Simulation summary

Calculations on BaCuIn$_{3}$ (I4mm) with r²SCAN yield an incompressibility of 49 GPa.

With r2SCAN+rVV10, we obtain for Tl$_{6}$MnNbS$_{8}$ (P-43m) a hull distance of 46 meV/atom, a cohesion energy of 3.67 eV atom⁻¹, a density of 6.28 g/cc and a ΔH$_{f}$ (incl. SOC) of -0.555 eV atom⁻¹.

With r²SCAN, we obtain for Mg$_{6}$In$_{3}$Al (P-3m1) a product of resistivity and electron mean free path along the least favourable axis of 12.1 ×10⁻¹⁶ Ω m².

Calculations on TaNbW$_{2}$ (F-43m) with r²SCAN yield a bare intraband plasma frequency ħω_p of 7.87 eV, an energy of the lowest plasmon mode of 14.88 eV, a Q$_{LSP}$ (−ε′/ε″) at 633 nm of 0.10, a solar absorptance α$_{s}$ (opaque) of 35 %, a VLT (10 nm film) of 20 % and a mean interband ε″ (800–2500 nm) of 25.

Calculations on VW (Pm-3m) with r²SCAN yield a reflectance at 450 nm of 55 %, a reflectance at 550 nm of 56 %, a reflectance at 633 nm of 56 % and a reflectance at 650 nm of 55 %.

With r²SCAN, we obtain for ScHf$_{2}$Fe$_{4}$Si$_{4}$ (C2/m) a volume dependence of the magnetic moment, ∂ln m/∂ln V of 1.51 and a B of 146 GPa.

With r²SCAN, we obtain for Ni$_{9}$Pt$_{2}$Cu (P4/mmm) a Ni 3d partial density of states at the Fermi level per eV per Ni atom of 1.18, a Pt 5d partial density of states at the Fermi level per eV per Pt atom of 0.57 and a Cu 3d partial density of states at the Fermi level per eV per Cu atom of 0.26.

With r²SCAN, we obtain for Na$_{2}$CoS$_{2}$ (Ibam) an incompressibility of 37 GPa.

With r²SCAN, we obtain for Sr$_{3}$Mg$_{2}$Ag$_{4}$ (C2/m) a stiffness coefficient c$_{44}$ of 17.1 GPa, a stiffness coefficient c$_{55}$ of 14.4 GPa, a stiffness coefficient c$_{66}$ of 21.6 GPa, a stiffness coefficient c$_{15}$ of 0.1 GPa, a stiffness coefficient c$_{25}$ of -3.3 GPa and a stiffness coefficient c$_{35}$ of -2.8 GPa.

Calculations on RbCrCl$_{3}$ (P-1) with r2SCAN+U+rVV10 yield a calculated direct gap E$_{g}$^dir of 1.66 eV.

With r²SCAN, we obtain for Mo$_{2}$GeB (P6$_{3}$/mmc) a magnitude of C$_{Q}$(Ge) of 48.4 MHz, a Ge NQR frequency ν$_{NQR}$ (highest line) of 8.07 MHz and a boron electric field gradient (V$_{zz}$) of 0.00 ×10²¹ V/m².

Calculations on C$_{12}$H$_{15}$NO$_{4}$ (P-1) with r2SCAN+rVV10 yield a density-of-states mass of conduction electrons of 11 m0, an electron effective density of states (Nc) at 300 K of 9.5e+20 per cm³, an energy offset of the second conduction band from the first of 0.20 eV, an effective mass of a hole (m*$_{h}$) of 14 m0, a density of states effective mass of holes of 8.5 m0 and an effective density of states at the valence band edge at 300 K of 6.2e+20 per cm³.

With r²SCAN, we obtain for Ca$_{4}$Ni$_{2}$CuC$_{5}$ (C2/m) a σ$_{abs}$/V for a small spherical nanoparticle in water at λ = 400–700 nm of 19 μm²/μm³ and a σ$_{abs}$/V for a small spherical nanoparticle in water at λ = 700–1350 nm of 7.8 μm²/μm³.

With r2SCAN+rVV10, we obtain for Cs$_{3}$TlW$_{2}$S$_{8}$ (P-3m1) a density-of-states mass of conduction electrons of 3.0 m0, an electron effective density of states (Nc) at 300 K of 1.3e+20 per cm³, an energy offset of the second conduction band from the first of 0.01 eV, an effective mass of a hole (m*$_{h}$) of 1.8 m0, a density of states effective mass of holes of 3.5 m0 and an effective density of states at the valence band edge at 300 K of 1.7e+20 per cm³.

Calculations on Sr$_{2}$AuGa$_{7}$ (P-4m2) with r²SCAN yield a strontium electric field gradient (V$_{zz}$) of -1.60 ×10²¹ V/m², a η$_{Q}$(Sr) of 0.63, a magnitude of C$_{Q}$(Sr) of 11.8 MHz and a Sr NQR frequency ν$_{NQR}$ (highest line) of 1.90 MHz.

Calculations on La$_{3}$Ni (Cmcm) with r²SCAN yield a J$_{s}$ of 0.006 T and a P(E$_{F}$) of -10 %.